Computed values

Calculations on RP-phase Sr5Ti4O13 co-doped with 1 La and 1 Na at the Sr site per 2 f.u. (lowest arrangement found, stress-free, space group P1, the ideal Ruddlesden-Popper cell's axes a ≤ b, single domain at 0 K and fixed strain) with r²SCAN+rVV10 with PBEsol's Born charges and ε∞ (remark: this method missed its lab check; functionals disagree on whether it's polar; the cell is polar, so this may be a frozen ferroelectric's response) yield an a-axis large-signal dielectric constant κ for a ±1 MV/cm field swing of 126, a field-induced polarization along a at 1 MV/cm (stiffer sense) of 11.04 μC/cm², an energy storage density (ESD) at 1 MV/cm in the stiffer of the ±a directions of 4.74 J/cm³, an electric-field-induced polarisation at 1 MV/cm along the softer of the ±a directions of 11.13 μC/cm² and an energy-storage density W at E = 1 MV/cm (E ∥ a, softer sense) of 4.77 J/cm³.